Simulation summary

- Ni2RhFe (space group P4/mmm, no. 123): r²SCAN-L density of states within about 0.4 eV of the Fermi energy 0.778 states/eV per atom, spin polarization ratio near the Fermi energy -22.15 %, maximum spin magnetic moment on a single atom 2.966 μB
- TaPd (space group P4/nmm), Mo substituting for Pd, 1 in 16: r²SCAN density of states within about 0.4 eV of the Fermi energy 0.548 states/eV per atom